## monoclinic hafnium dioxide, complex of an yttrium dopant on a hafnium site and interstitial hydrogen, charge +1, spin 1/2, about C1 symmetry, nucleus: O with 3 Hf at 2.05 to 2.14 Å, 2.68 Å from the atom with the most spin
HSE06 results
oxygen-17 hyperfine interaction tensor eigenvalue closest to zero: 1.83 MHz
¹⁷O A-tensor eigenvalue of intermediate magnitude: 2.22 MHz
¹⁷O principal hyperfine coupling constant (largest in magnitude): -10.1 MHz
core contribution to the ¹⁷O Fermi contact term: 3.26 MHz

## alpha-quartz germanium oxide, yttrium dopant on a germanium site, charge 0, spin 1/2, about C1 symmetry, nucleus: O with 1 Ge at 1.70 Å and 1 Y at 2.08 Å, 2.87 Å from the atom with the most spin
HSE06 results
remark: a lower, rearranged state exists
oxygen-17 hyperfine interaction tensor eigenvalue closest to zero: -1.86 MHz
¹⁷O A-tensor eigenvalue of intermediate magnitude: -1.98 MHz
¹⁷O principal hyperfine coupling constant (largest in magnitude): -26.7 MHz
core contribution to the ¹⁷O Fermi contact term: 6.84 MHz

## monoclinic ZrO2 (space group P21/c), Al on Zr's site next to interstitial F, charge -1, spin 1/2, about C1 symmetry, nucleus: O with 1 O at 2.07 Å and 3 Zr at 2.21 to 2.26 Å, part of the defect and with the most spin
HSE06 results
remark: this charge is never the stable one
oxygen-17 hyperfine interaction tensor eigenvalue closest to zero: 42.9 MHz
¹⁷O A-tensor eigenvalue of intermediate magnitude: 43.5 MHz
¹⁷O principal hyperfine coupling constant (largest in magnitude): -255 MHz
core contribution to the ¹⁷O Fermi contact term: 86.7 MHz

## HfZrO4 (space group Pc), Mg on Hf's site next to interstitial H, polar orthorhombic phase, Hf and Zr in alternate (001) planes, charge 0, spin 1/2, about C1 symmetry, nucleus: O with 1 Hf at 2.00 Å, 1 Zr at 2.10 Å and 1 Mg at 2.13 Å, 2.65 Å from the atom with the most spin
HSE06 results
remark: this charge is never the stable one
oxygen-17 hyperfine interaction tensor eigenvalue closest to zero: -0.82 MHz
¹⁷O A-tensor eigenvalue of intermediate magnitude: -1.07 MHz
¹⁷O principal hyperfine coupling constant (largest in magnitude): -24.0 MHz
core contribution to the ¹⁷O Fermi contact term: 6.28 MHz

## alpha-aluminium oxide, ruthenium dopant on an aluminum site, charge +1, spin 1, about C1 symmetry, nucleus: O with 3 Al at 1.88 to 2.05 Å and 1 Ru at 1.99 Å, 1.99 Å from the atom with the most spin
HSE06 results
oxygen-17 hyperfine interaction tensor eigenvalue closest to zero: 1.23 MHz
¹⁷O A-tensor eigenvalue of intermediate magnitude: 2.98 MHz
¹⁷O principal hyperfine coupling constant (largest in magnitude): -9.15 MHz
core contribution to the ¹⁷O Fermi contact term: 1.51 MHz